First-principles data

Compound  Symmetry  Functional  Result
La$_8$Mg$_2$In  C2/m, No. 12  r²SCAN  average atomic basin volume of lanthanum from Bader analysis 34.1 Å^3; average atomic basin volume of magnesium from Bader analysis 30.8 Å^3; average atomic basin volume of indium from Bader analysis 44.0 Å^3
KCu$_2$Sc$_3$Se$_6$  C2/m, No. 12  r²SCAN  average atomic basin volume of potassium from Bader analysis 25.7 Å^3; average atomic basin volume of copper from Bader analysis 13.9 Å^3; average atomic basin volume of scandium from Bader analysis 10.6 Å^3; average atomic basin volume of selenium from Bader analysis 33.6 Å^3